Computed values

TiCrC₂ (Fd-3m) | DFT (PBE) | theoretical density: 5.542 g cm⁻³ | average nearest-neighbor distance: 2.083 Å | a: 8.406 Å
GaAs | DFT (PBEsol) | theoretical density: 5.296 g cm⁻³ | average nearest-neighbor distance: 2.451 Å | a: 5.661 Å | average of the 4 shortest interatomic distances from the As site: 2.451 Å; vs experimental value: density 5.32 g/cm³ (zincblende, 300 K), a = 5.63 Å (zinc blende)
Zr₂CN (Fd-3m) | DFT (PBEsol) | theoretical density: 7.051 g cm⁻³ | average nearest-neighbor distance: 2.304 Å | a: 9.227 Å
B20 NiSi (P213) | DFT (PBEsol) | theoretical density: 6.457 g cm⁻³ | average nearest-neighbor distance: 2.342 Å | a: 4.469 Å | average of the 13 shortest interatomic distances from the Ni site: 2.560 Å; vs experimental value: NiSi (orthorhombic, Pnma): density 5.97 g/cm³ (calculated from X-ray lattice constants)
Ru₅Ni (P-6m2) | DFT (PBEsol) | theoretical density: 12.07 g cm⁻³ | average nearest-neighbor distance: 2.581 Å | a: 2.675 Å | unit-cell parameter c: 12.52 Å | average of the 12 shortest interatomic distances from the Ni site: 2.614 Å
Sn₄C₃Ge (P-43m) | DFT (PBE) | theoretical density: 6.269 g cm⁻³ | average nearest-neighbor distance: 2.300 Å | a: 5.367 Å | average of the 4 shortest interatomic distances from the Sn site: 2.328 Å
In4SbP3 (P-43m) | DFT (PBEsol) | theoretical density: 5.092 g cm⁻³ | average nearest-neighbor distance: 2.595 Å | a: 6.035 Å | average of the 4 shortest interatomic distances from the In site: 2.615 Å
Cd₅ZnS₅Se (P31m) | r2SCAN meta-GGA | theoretical density: 4.821 g cm⁻³ | average nearest-neighbor distance: 2.468 Å | a: 7.142 Å | unit-cell parameter c: 6.759 Å | average of the 4 shortest interatomic distances from the Zn site: 2.385 Å
VCoSi (F-43m), +1% uniaxial strain along [001] | DFT (PBE) | theoretical density: 5.741 g cm⁻³ | average nearest-neighbor distance: 2.349 Å | shortest Co–neighbor distance in the first coordination shell: 2.349 Å | distance from cobalt to the furthest atom in its first coordination sphere: 2.349 Å | ⟨ε⊥⟩: -0.285 %
Ga₃NP₂ (P3m1) | DFT (PBEsol) | theoretical density: 4.616 g cm⁻³ | average nearest-neighbor distance: 2.153 Å | a: 3.639 Å | unit-cell parameter c: 8.943 Å | average distance from the Ga site to the atoms in its nearest-neighbour shell: 2.218 Å
Hg2BiCl (R3m) | DFT (PBE) | theoretical density: 7.007 g cm⁻³ | average nearest-neighbor distance: 2.889 Å | a: 4.969 Å | unit-cell parameter c: 21.47 Å | average of the 4 shortest interatomic distances from the Bi site: 2.862 Å
ordered AlSb₀.₂₅As₀.₇₅ (P-43m), -0.75% biaxial strain in the (001) plane | DFT (PBE) | theoretical density: 3.783 g cm⁻³ | average nearest-neighbor distance: 2.516 Å | shortest Sb–neighbor distance in the first coordination shell: 2.623 Å | distance from antimony to the furthest atom in its first coordination sphere: 2.623 Å | lattice strain perpendicular to the (001) planes: 0.701 %
WSnMo2S8 (P-6m2) | rev-vdW-DF2 | theoretical density: 5.487 g cm⁻³ | average nearest-neighbor distance: 2.459 Å | a: 3.275 Å | unit-cell parameter c: 24.47 Å | average of the 6 shortest interatomic distances from the Sn site: 2.525 Å
B2 MgAg | r2SCAN meta-GGA | theoretical density: 6.124 g cm⁻³ | average nearest-neighbor distance: 2.855 Å | a: 3.297 Å | average of the 8 shortest interatomic distances from the Mg site: 2.855 Å; vs experimental value: density 6.07 g/cm³ (beta', single crystal, 200 K), a = 3.31 Å (β, cP2)
CdSiN₂ (Cm) | DFT (PBEsol) | theoretical density: 5.792 g cm⁻³ | average nearest-neighbor distance: 1.833 Å | a: 5.401 Å | b: 3.118 Å | unit-cell parameter c: 5.738 Å | angle between the a and c axes of the conventional cell: 90.00 °
In4C2Ge (R3m) | rev-vdW-DF2 | theoretical density: 6.331 g cm⁻³ | average nearest-neighbor distance: 2.439 Å | a: 3.579 Å | unit-cell parameter c: 39.43 Å | average distance from the In site to the atoms in its nearest-neighbour shell: 2.372 Å